First-principles data

HfTiIr$_4$Zn$_2$ (P4/mmm), ordered, space group P4/mmm, 100% unlike pairs by r²SCAN → mean atomic volume 15 Å^3/atom
CdPbSeTe (P4/nmm), at a pressure of 3 GPa by MS-B86bl → mean atomic volume 28 Å^3/atom
Mg4S2SeTe (P3m1), +2% biaxial strain in the (0001) plane by GGA-PBEsol → mean atomic volume 26 Å^3/atom
Li4OBr2 (I4/mmm), +2% biaxial strain in the (110) plane by HSE06 → mean atomic volume 15 Å^3/atom